Simulation summary

Compound & Symmetry & System & Method & Remark & Result \\
\hline
tetragonal BaCo$_{2}$B$_{2}$ & I4/mmm & point defect C$_{i}^{0}$, 25-site supercell & vdW-DF-cx & - & DOS near E$_{F}$ (about ±0.4 eV) 0.469 states/eV per atom \\
Ca2Pd3AuAs4 & P-4m2 & - & DFT-r2SCAN & - & DOS near E$_{F}$ (about ±0.4 eV) 0.340 states/eV per atom \\
MgLa7 & Fm-3m & neutral La vacancy (next to 10 La and 2 Mg), 32-atom cell & r2SCAN+SOC & - & DOS near E$_{F}$ (about ±0.4 eV) 1.331 states/eV per atom \\
trigonal TaMo$_{2}$ & P$\bar{3}$m1 & point defect Mn$_{Mo}$ (next to 2 Mo and 6 Ta), 1 out of 24 & DFT-r2SCAN & - & DOS near E$_{F}$ (about ±0.4 eV) 0.531 states/eV per atom \\
Ti8ZnSb2 & C2/m & - & DFT (LDA) & - & DOS near E$_{F}$ (about ±0.4 eV) 1.166 states/eV per atom \\
NpPd3 & Pm-3m & neutral Pd vacancy, 32-atom cell & DFT-PBEsol & - & DOS near E$_{F}$ (about ±0.4 eV) 1.895 states/eV per atom; total spin moment per cell 0.000 Bohr magnetons; highest spin moment of any atom 3.192 Bohr magnetons \\
tetragonal V$_{3}$Cu$_{2}$ & I4/mmm & - & DFT-PBEsol & - & DOS near E$_{F}$ (about ±0.4 eV) 0.762 states/eV per atom \\
Sc5Ge3 & P63/mcm & Ta substituting for Ge, 1 in 12 & r2SCAN+D3(BJ) & - & DOS near E$_{F}$ (about ±0.4 eV) 0.637 states/eV per atom \\
orthorhombic Mg$_{6}$Ag$_{5}$Sn & Immm & point defect In$_{Sn}$, 1 out of 4 & DFT-PBEsol & doubtful & DOS near E$_{F}$ (about ±0.4 eV) 0.270 states/eV per atom \\
monoclinic Ru$_{6}$Al$_{5}$P & C2/m & point defect Ga$_{Al}$ (site 2 of 3), 1 out of 10 & MS-PBEl & - & DOS near E$_{F}$ (about ±0.4 eV) 0.565 states/eV per atom \\
hexagonal PdAuAg$_{6}$ & P$\bar{6}$m2 & - & DFT-HSE06 & - & DOS near E$_{F}$ (about ±0.4 eV) 0.217 states/eV per atom \\
rhombohedral Y$_{4}$Zn$_{3}$Sn & R$\bar{3}$m & - & WC & - & DOS near E$_{F}$ (about ±0.4 eV) 0.697 states/eV per atom \\
gold & - & point defect Zr$_{Au}$, 1 out of 27 & DFT-PBEsol & - & DOS near E$_{F}$ (about ±0.4 eV) 0.386 states/eV per atom \\
La3Pt9ZnB2 & P-3m1 & P substituting for B, 1 in 4 & HSE12s & - & DOS near E$_{F}$ (about ±0.4 eV) 0.222 states/eV per atom \\
tetragonal Co$_{2}$PtTe$_{4}$ & I4$_{1}$/amd & point defect Se$_{Te}$, 1 out of 16 & BEEF-vdW & - & DOS near E$_{F}$ (about ±0.4 eV) 0.455 states/eV per atom \\
tetragonal TiRh$_{2}$Pd & P4/mmm & point defect Ti$_{Pd}^{0}$, 32-site supercell & DFT-HSE06 & - & DOS near E$_{F}$ (about ±0.4 eV) 0.571 states/eV per atom \\